First-principles data

bare Cu(111) slab, tetrakis(tert-butoxo)hafnium adsorbed, surface cell area 1.48 nm² by r2SCAN+rVV10 => molecular adsorption energy (negative if bound) -1.62 eV
a-Al2O3 with a surface OH coverage of 7.2 per nm², reaction [C6H4N3]* + Mo(CO)6 → [C6H4N3]Mo(CO)5* + CO at a full inhibitor layer of benzotriazole (bound by benzotriazole + OH* → C6H4N3* + H2O; 3.6 per nm²), less one molecule per cell,, surface cell area 1.11 nm² by ωB97M-V//r2SCAN+rVV10 (remark: not checked against measurements; an unconfirmed saddle; one patch of a glass that a learned potential made; the slab has a lower form) => transition-state energy (relative to the separated reactants) 0.59 eV, activation barrier (from the adsorbed state) 1.47 eV
gaseous V(NH2)2, name: diamidovanadium by r2SCAN-D4//ωB97X-D3(BJ) (remark: not checked against measurements) => vertical ionization energy 7.19 eV, adiabatic ionization energy 6.73 eV, vertical electron affinity 0.13 eV
a-InGaZnO4, O atom (bonded to 1 In, 1 Ga and 1 Zn at 1.85 to 2.13 Å), melt-quench model no. 1, without defects by HSE06 on r2SCAN geometries (remark: such values missed their lab check; a learned potential made the glass) => quadrupole coupling C_Q of ¹⁷O 5.73 MHz
adsorbed Al(N(CH3)2)2I on the Al–Sc-terminated (111) surface of Al3Sc by detailed balance with unit sticking on r2SCAN+rVV10//rev-vdW-DF2 (remark: the same calculation in rev-vdW-DF2 missed its lab check on binding energies; some starts fell apart, so it may be short-lived) => log10 of the desorption rate constant in s⁻¹ (200 °C) -3.9, log10 of the desorption rate constant in s⁻¹ (300 °C) 0.3, log10 of the desorption rate constant in s⁻¹ (400 °C) 3.1
F⁻ + PbF3 dissociation channel of isolated PbF4⁻ by ωB97M-V//ωB97X-D3(BJ) (remark: not checked against measurements) => dissociation energy at 0 K 3.73 eV
beta-AlLi (Fd-3m), r²SCAN geometry by r²SCAN => ballistic conductance per area (across the (001) plane) 0.177 ×10¹⁵ S/m², ballistic conductance per area (across the (110) plane) 0.178 ×10¹⁵ S/m², ballistic conductance per area (across the (111) plane) 0.175 ×10¹⁵ S/m²
otherwise Cl-covered Si(001)-2×1, reaction SiF4(g) → SiF3* + F* (dissociative adsorption) at the two atoms of one dimer (bare Si and bare Si), 2.36 nm² cell by transition-state theory on HSE06-D3(BJ)//r2SCAN+rVV10 with a ωB97M-V cluster correction (remark: r2SCAN+rVV10 missed its lab check on barriers) => log10 of the rate constant of crossing the barrier in s⁻¹ (from the adsorbed state, 800 °C) 9.3, log10 of the rate constant of crossing the barrier in s⁻¹ (from the adsorbed state, 1000 °C) 9.6
TaAl3 (I4/mmm), stoichiometric, D0_22 structure by r2SCAN + transition-state theory with r2SCAN vibrations (remark: this method missed its lab check on diffusion in compounds; a lower path may exist) => Arrhenius activation energy at 300 °C of the net-transport (not tracer) diffusivity of Al (along c) 3.05 eV, log10 of the net-transport (not tracer) diffusivity of Al in cm²/s at 100 °C (along c) -42.4, log10 of the net-transport (not tracer) diffusivity of Al in cm²/s at 300 °C (along c) -28.0, log10 of the net-transport (not tracer) diffusivity of Al in cm²/s at 400 °C (along c) -24.0, prefactor of the net-transport (not tracer) diffusivity of Al (along c) 0.08 cm²/s, activation volume of the net-transport (not tracer) diffusivity of Al (along c) 1.10 atomic volumes
wurtzite GaN (P63mc), Sb on Ga's site, neutral, averaged over directions by r2SCAN + T-matrix and Boltzmann transport (remark: this method missed its lab check) => threshold defect concentration (lowering the lattice thermal conductivity at 300 K by 10%) 2.8e+18 cm⁻³, threshold defect concentration (lowering the lattice thermal conductivity at 300 K by 50%) 4.5e+19 cm⁻³
monoclinic (P21/c) ZrO2 with Al on 3.12% of the cation sites, Y on 3.12% of the cation sites and compensating vacancies on 1.56% of the O sites, stress-free, one quasi-random Zr30AlYO63 cell by GGA-PBEsol => mean static permittivity (at fixed strain) 20.7, lowest principal static permittivity (at fixed strain) 17.5, middle principal static permittivity (at fixed strain) 21.7, highest principal static permittivity (at fixed strain) 22.9
free-standing HfO2 slab (parent phase: polar orthorhombic Pca21, orientation: (100), cation layers: 6), polar axis c, 1×2 cell, bare, doped with 1 Si for Hf per 51 Å² cell, dopants in the outermost cation layer by r2SCAN+rVV10 (remark: not checked against measurements; the doped film is only metastable; the k-mesh can miss a band edge) => ionisation energy (face near the dopants) 7.56 eV, ionisation energy (far face) 7.60 eV, electron affinity (face near the dopants) 3.33 eV, electron affinity (far face) 3.37 eV, calculated band gap (counting any surface states) 4.2 eV
CCCO/Rh(211) adsorption system by rev-vdW-DF2 (remark: this method missed its lab check) => formation energy (against CH4(g), H2O(g) and H2(g)) 3.78 eV
a regular Ga-O bond near the interface of amorphous HfO2 on amorphous InGaZnO4, 1.4 Å into the amorphous InGaZnO4 from interface 2, total charge 0, reaction: among the atoms of Ga-O + H2, a step that breaks Ga-O and H-H and forms Ga-O, In-H, Zn-O and O-H by r²SCAN (remark: one path at one site in one model; a more direct path may be much lower; not checked against measurements) => energy of the transition state relative to the neutral site alone and H2 in the gas 2.33 eV
interstitial O in amorphous In-Ga-O with an In/Ga atomic ratio of 3/1, at the position where it settles into a peroxide moiety at charge 0, one O bridging In atoms at 2.23 and 2.24 Å, the other bridging In atoms at 2.07 and 2.17 Å by HSE (remark: a learned potential made the glass; not checked against measurements, and a related check on crystals missed; a single hole may be bound too weakly; one site in one model) => effective correlation energy U -1.19 eV
free-standing HfO2 slab (parent phase: monoclinic P21/c, orientation: (011), cation layers: 5), clean surface by HSE06 on r2SCAN+rVV10 geometries (remark: not checked against measurements) => surface energy (mean of both faces) 1.8 J/m2, energy relative to the bulk monoclinic (P21/c) phase 818.4 meV per cation, magnitude of the difference between its faces' vacuum levels 0.62 eV
anatase TiO2 with 1 Si for Ti in 8 formula units, (001) film at +2% biaxial strain, space group P-42m, the ideal anatase cell's axes a ≤ b, single domain at 0 K and fixed strain by GGA-PBEsol (remark: the same calculation in r2SCAN+rVV10 missed its lab check) => mean static permittivity 76.4, static permittivity normal to the film 24.3, static permittivity along a 102, static permittivity along b 102, static permittivity along c 24.3
an isolated pair of neutral H and Pb atoms, lowest electronic state found, head-on collision, by centre-of-mass energy by scalar-relativistic ωB97M-V (remark: not checked against measurements; lacks spin-orbit coupling, which matters here) => distance of closest approach (at 1 eV) 1.278 Å, distance of closest approach (at 3 eV) 1.191 Å, distance of closest approach (at 10 eV) 1.018 Å, distance of closest approach (at 30 eV) 0.805 Å, distance of closest approach (at 100 eV) 0.567 Å
Si(001)-2x1:Cl, reaction SiCl2(g) + Cl* → SiCl3* (insertion in a surface bond) at a surface Ge atom next to Ge, 2.36 nm² supercell by r2SCAN+rVV10 (remark: not checked against measurements) => activation barrier (from the adsorbed state) 0.19 eV, transition-state energy (relative to the separated reactants) -0.13 eV, reverse barrier 1.92 eV, overall barrier (largest rise from any state to a later one) 0.19 eV
elementary step *SiHF → *SiF + *H on tetragonal-phase MoSi2(110) with mixed Mo/Si termination by rev-vdW-DF2 (remark: this method missed its lab check) => activation barrier from the adsorbed reactant 0.64 eV
Mo(110) (clean surface), Cl atom (in Cl3Ta; bonded to Ta, and to Mo of the surface) of reacted TaCl5 (split into Cl3Ta (on Mo) and 2 × Cl (on Mo)), surface concentration Γ = 0.89 nm⁻² by r2SCAN ΔSCF on r2SCAN+rVV10 geometries (remark: its lab check passed, but had no case like this; other products may be lower) => core-level Cl 2p3/2 binding energy (from the Fermi level, calibrated to one measured line) 199.35 eV
a regular O atom near the interface of amorphous SiO2 on amorphous InGaZnO4, 0.3 Å into the amorphous SiO2 from interface 1, total charge +1, reaction: O-H → H on another O, sought towards the channel's middle by HISS (remark: one path at one site in one model; not checked against measurements) => forward barrier 0.51 eV, reverse barrier 1.10 eV, reaction energy (final less initial state) -0.59 eV
bare Co(0001) slab, reaction MoCp2H2 → MoH(C5H5)2* + H* (MoCp2H2 = bis(cyclopentadienyl)dihydridomolybdenum), 0.84 nm² slab cell, gas phase at 10 Pa by transition-state theory on r2SCAN+rVV10 (remark: this method missed its lab check on sticking probabilities; assumes that the H is carried off; crowded by its periodic images; the adsorbed molecule has a nearly broken bond) => log10 of the net rate per site in s⁻¹, ignoring competing reactions (150 °C) 4.2, log10 of the net rate per site in s⁻¹, ignoring competing reactions (250 °C) 4.2, log10 of the net rate per site in s⁻¹, ignoring competing reactions (350 °C) 4.1, log10 of the net rate per site in s⁻¹, ignoring competing reactions (450 °C) 4.1
hydroxylated monoclinic ZrO2(-111), with 4.5 bridging OH per nm², reaction O-H* + HfCl4 → O-HfCl3* + HCl at a full inhibitor layer of bis(dimethylamino)dimethylsilane (bound by SiMe2(NMe2)2 + H* → SiC4H12N* + C2H7N; 2.3 per nm²), 1.33 nm² cell by rev-vdW-DF2//r2SCAN+rVV10 (remark: not checked against measurements; other bonds change too; the reference layer relaxed to a lower form) => reaction energy (from the separated reactants to the separated products) 2.17 eV
the aqueous equilibrium [WO2(OH)(H2O)3]⁺ ⇌ [WO2(OH)2(H2O)2] + H⁺ by ωB97M-V/SMD//B3LYP-D4 with 12 explicit outer waters plus a DLPNO-CCSD(T) correction found without them (remark: the same calculation in ωB97M-V/SMD missed its lab check; the method's mean absolute error on like measurements is 1.9 log units) => pKa at 25 °C 2.6
amorphous oxide of In and Ga in the atomic ratio 1:2, O atom (bonded to 1 In and 2 Ga at 1.85 to 2.17 Å), melt-quench model no. 1, without defects by LAK on r2SCAN geometries (remark: such values missed their lab check; a learned potential made the glass) => quadrupole coupling C_Q of ¹⁷O 5.75 MHz
bare TiN(100), C atom (bonded to 3 H and Si; one of 2 alike) of intact adsorbed SiMe2(NMe2)2, coverage 0.86 per nm² by RPBE ΔSCF on r2SCAN+rVV10 geometries (remark: not checked against measurements; the hole is probably overscreened in this small cell) => core-level C 1s binding-energy shift (relative to C bonded to 3 H and Si in gaseous SiMe2(NMe2)2, after adding the adsorbate-free surface's work function) -1.13 eV
ZrHfO4 (Pc), Ge_Hf, polar orthorhombic phase, Hf and Zr in alternate (001) planes, charge -1, spin 1/2, about C1 symmetry, nucleus: O with 1 Ge at 1.93 Å, 1 Hf at 2.07 Å and 1 Zr at 2.19 Å, 1.93 Å from the atom with the most spin by r2SCAN on HSE06 geometries (remark: this charge is never the stable one; in a test radical the isotropic part was over 25% off the all-electron value) => isotropic ¹⁷O hyperfine coupling a -54.0 MHz, axial ¹⁷O hyperfine coupling b (A∥ = a + 2b) -11.6 MHz
wurtzite AlN (P63mc), interstitial C, charge +2, C3v symmetry, atom: the defect's C, with 1 N and 1 Al as neighbours by r²SCAN => on-site force constant (stiffest axis, with all other atoms held) 105.2 eV/Å², on-site force constant (middle axis, with all other atoms held) 6.14 eV/Å², on-site force constant (softest axis, with all other atoms held) 6.10 eV/Å²
isolated neutral Kr–Mo diatomic system, lowest-lying state found, measured from the free-atom dissociation limit by scalar-relativistic LDA (remark: not checked against measurements) => interaction energy (1.3 Å apart) 55.03 eV, interaction energy (1.4 Å apart) 36.88 eV, interaction energy (1.5 Å apart) 24.53 eV, interaction energy (1.6 Å apart) 16.29 eV, interaction energy (1.8 Å apart) 7.118 eV, interaction energy (2 Å apart) 3.166 eV
Hf0.5Zr0.5O2 (polar orthorhombic, No. 29) doped with In and Nb on 12.5% and 12.5% of the cation sites respectively, cell relaxed to zero stress, single Hf12Zr12In4Nb4O64 SQS, all units switched together via the tetragonal structure by LDA (remark: not checked against measurements) => switching barrier 48.4 meV per formula unit, energy of the reversed state relative to the start, with the dopants left in place -1.0 meV per formula unit, spontaneous polarization (half the charge switched along c) 56.4 μC/cm²
zinc-blende ZnS(110), with one H2S for each top Zn, a third of them split into SH and H, band of the bend of SH bonded to Zn (mixed with the bend of SH bonded to three Zn; one mode per cell), 1.2 nm² cell by GGA-PBEsol (remark: not checked against measurements; rough, from few k-points) => infrared intensity (per cell, summed over both in-plane directions) 4.3 km/mol